Computed values

Compound, Space group, System, Functional, Remark, Result
Ge2Mn, "I4/mmm, no. 139", -, HSE06, -, calculated band gap 0.00 eV
MnZn13, "C2/m, no. 12", -, HSE06, -, density of states within about 0.4 eV of the Fermi level 0.240 states/eV per atom; spin polarisation near the Fermi level -17.52 %; largest spin moment on one atom 3.702 μB
BaNa6Sb, R-3m, -, LAK, doubtful: it includes the strain energy of another functional's geometry, formation energy -0.15 eV per atom
Al5As4Sb, I-4, -, PET-MAD-S 1.6 (machine-learned potential), -, formation energy -0.53 eV per atom
Mn3Se4, "Fd-3m, no. 227", -, PBEsol, not the ground state, bulk modulus 62 GPa
CuMg5Ni2O8, "P4/mmm, no. 123", -, PBEsol, doubtful, lowest optical phonon at the zone centre (negative if imaginary) 135.6 cm⁻¹
CrN4NbTi2, "Cm, no. 8", parallel spin configuration, PBEsol, -, density of states within about 0.4 eV of the Fermi level 0.441 states/eV per atom; spin polarisation near the Fermi level 1.47 %; largest spin moment on one atom 1.785 μB
B4GaMg, "Immm, no. 71", -, RPA@r²SCAN, -, formation energy 0.05 eV per atom
MnO6RaTe, "P312, no. 149", pressure: 6 GPa, AK13, -, electron effective mass 1.35 electron masses
Hf3N6VZr2, "P3m1, no. 156", (0001)-plane biaxial strain: -1%, HSE06, -, calculated band gap 0.00 eV
Ag3Au8, "C2/m, no. 12", -, PBEsol, -, lowest optical phonon at the zone centre (negative if imaginary) 41.59 cm⁻¹
In2S6Ta3, "R32, no. 155", -, r2SCAN, -, density of states within about 0.4 eV of the Fermi level 0.254 states/eV per atom
K4InBrCl4, Cm, +1.2% biaxial strain in the (001) plane, AM05, -, hole mass (harmonic mean over directions) 1.025 m_e
CoLa2Ni4Si3, "P-4m2, no. 115", -, PBEsol+SOC, -, "density of states within about 0.2 eV of the Fermi level 0.908 states/eV per atom; largest spin moment on one atom 1.613 μB; largest orbital moment on one atom, in size 0.124 μB"
Ge3Se2S, Amm2, -, vdW-DF-C09, doubtful: it includes the strain energy of another functional's geometry, formation energy -0.28 eV per atom
IrMo3Ta4, "Pmmm, no. 47", -, r²SCAN+SOC, -, volume 16.5 Å³ per atom
Ag4Au4Ge, "I4/mmm, no. 139", -, PBEsol, -, formation energy -0.01 eV per atom
Br3FH2Sc2, "P3m1, no. 156", -, r²SCAN+D3(BJ), -, calculated band gap 3.20 eV
AlB4Mn2Ta, "Pmmm, no. 47", -, PBEsol+SOC, -, magnetic moment 0.27 μB per atom
B2GaN2P, "P3m1, no. 156", -, LAK, doubtful: it includes the strain energy of another functional's geometry, formation energy -0.37 eV per atom
GeS4Se4Sn3, "P2/m, no. 10", -, PET-MAD-S 1.6+D3(BJ) (machine-learned potential), -, lowest optical phonon at the zone centre (negative if imaginary) 40.24 cm⁻¹
Co2Pb3Y3, "C2/m, no. 12", -, r2SCAN, -, formation energy -0.31 eV per atom
LiO6Pb2Ti, "R3, no. 146", +1.5% [1-100] uniaxial strain, r2SCAN, -, "density of states within about 0.2 eV of the Fermi level 0.273 states/eV per atom; energy relative to the unstrained cell 1.220 meV/atom; uniaxial stress, positive in tension 2.189 GPa"
CoTe, "P4/nmm, no. 129", -, HSE06, -, calculated band gap 0.00 eV